crystal  symmetry  case  method  remark  result
RbKPtH2  R3m  -  RPA@r2SCAN  -  E_form -0.3 eV/atom
LiCd2GaO4  #121  -  HISS  -  computed energy gap 3.3 eV
BaSrLa4Mg2O10  #97  -  SevenNet-l3i5+D3(BJ) (machine-learned potential)  -  lowest ω_opt(Γ) (< 0 if imaginary) 48.12 cm-1
In2Ga2AlAs5  #119  -  HSE06  -  computed energy gap 1.0 eV
RbBaAs  P63/mmc  -  PET-OMat-S (machine-learned potential)  -  cell volume per atom 36 Å3/atom
Lu2AsTe  #160  -  PBEsol  without LO-TO splitting  ω_max(Γ) 207 cm-1
V4Nb  #166  -  PBEsol  doubtful  intrinsic resistivity at 300 K 41 μΩ-cm
HgZn3Se2Te2  P3m1  +1.5% uniaxial strain along [11-20]  N12  without LO-TO splitting  ω_max(Γ) 218 cm-1
ScSeCl  #59  -  r2SCAN+rVV10+SOC  doubtful  reciprocal of the direction-averaged inverse hole effective mass 0.547 mₑ
YPt5As  P4/mmm  -  HISS  -  computed energy gap 0.0 eV
V (vanadium metal)  #223  -  GAM  -  DOS near E_F (about ±0.2 eV) 1.143 states/eV per atom; energy relative to bcc 45.51 meV atom⁻¹
Na3GaP2O8  #12  -  PBEsol  -  lowest ω_opt(Γ) (< 0 if imaginary) 74.71 cm-1; mean electronic dielectric constant ε_∞ 2.797; zero-frequency electronic refractive index (directional average) 1.672